crystal; case; method; valence band maximum below the vacuum level [eV]
marrite (AgPbAsS3); (001) surface plane, 7.3 Å thick layer; TASK; 5.2
MgSbSe2Br; (110) film, about 11 Å thick (on the ordered crystal's own axes); WC; 5.8